Simulation summary

decomposition of SiH4* to SiH3* + H* over silicon-terminated tetragonal WSi2(112) with preadsorbed tungsten (18.5 atoms/nm²), 1.24 nm² cell | RPBE//rev-vdW-DF2 (remark: an adsorbed state may be short-lived; it may split as it lands; the surface itself rearranges; the layer rearranges into a higher form than its reference, and a lower one may exist; the layer is metastable; only an estimate, as no saddle converged) | transition-state energy relative to the adsorbed reactant: 0.49 eV
(101) face of α-cristobalite (SiO2) bearing 4.9 single silanols (≡Si–OH) per square nanometre, reaction O-Ta(NMe2)4* + H2O2 → O-Ta(NMe2)3(OOH)* + HNMe2 (co-reactant's ligand exchange; following O-H* + Ta(NMe2)5 → O-Ta(NMe2)4* + HNMe2; the grafted Ta is bonded to one O of the surface), 1.63 nm² cell | transition-state theory on rev-vdW-DF2//r²SCAN+rVV10 (remark: r2SCAN+rVV10 missed its lab check on barriers; a lower path may exist) | log10 of the reaction rate per free site (s⁻¹) from the gas phase at 1 Torr and 300 °C: 4.6 | log10 of the reaction rate per free site (s⁻¹) from the gas phase at 1 Torr and 400 °C: 4.1 | log10(kf/s⁻¹) at 100 °C starting from the adsorbed pre-reaction complex: 9.1 | log10(kf/s⁻¹) at 200 °C starting from the adsorbed pre-reaction complex: 9.9 | log10(kf/s⁻¹) at 300 °C starting from the adsorbed pre-reaction complex: 10.4 | log10(kf/s⁻¹) at 400 °C starting from the adsorbed pre-reaction complex: 10.7
gaseous GaBr3(PMe3), name: tribromo(trimethylphosphine)gallium | binary-encounter-Bethe (BEB) theory on G0W0 levels//ωB97X-D3(BJ) (remark: not checked against measurements) | electron-impact TICS at 70 eV: 28.6 Å² | electron-impact TICS at 100 eV: 27.1 Å² | electron-impact TICS at 200 eV: 20.8 Å² | electron-impact TICS at 500 eV: 12.1 Å² | electron-impact TICS at 1000 eV: 7.34 Å²
BiSbTe3 [P2/m, monoclinic], Cd incorporated on the Bi sublattice, an ordered alloy | r²SCAN+rVV10 with HSE06 band edges + a hydrogenic model with r²SCAN's band mass (remark: an unsure finite-size correction; spin-orbit coupling matters here, and is left out; this method missed its lab check) | (0/-) CTL above the VBM: 0.00 eV | (0/-) CTL below the CBM: 0.60 eV
C-for-Si substitution in the near-interface region of the SiO2/4H-SiC(11-20) stack, 2.1 Å into the amorphous SiO2 from interface 2, at a site bonded to 4 O, Fermi level at the VBM of 4H-SiC, against graphite and Si | HISS (remark: one site in one model; not converged with the cell's size; not checked against measurements) | ΔEf, charge state +2: 5.54 eV
α-Al2O3 [R-3c], Li on Al's site, charge -2, C3 symmetry, atom: the defect's Li, with 6 O as neighbours | HSE06 at r²SCAN's lattice | largest wavenumber from the one-atom partial Hessian (rest of the lattice frozen): 499 cm⁻¹
a-In–Ga–Zn–O with cation ratio In:Ga:Zn = 3:2:1, Ga atom (bonded to 4 O; 3.16 Å from the defect) at an O vacancy holding two H (charge 0; as two H on metals; the missing O was bonded to 1 In and 2 Ga; nearest metals Ga at 2.1 Å, In at 2.1 Å, Ga at 2.4 Å, Ga at 3.2 Å and In at 3.7 Å) | LAK on r²SCAN geometries (remark: such values missed their lab check; a learned potential made the glass) | ⁷¹Ga quadrupole coupling C_Q (eQV_zz/h): 22.2 MHz
AP-stacked bilayer CdBr2 along the sliding path from AbC AcB to AbC BaC, sites lettered from the bottom, anions in capitals | rev-vdW-DF2 (remark: not checked against measurements; sensitive to the choice of valence shells) | interlayer binding energy: 12.32 meV/Å^2 | sliding activation barrier Ea: 13.50 meV per unit cell | sliding barrier per area ΔE/A: 0.984 meV/Å^2 | maximum lateral force per unit area during interlayer sliding: 215 MPa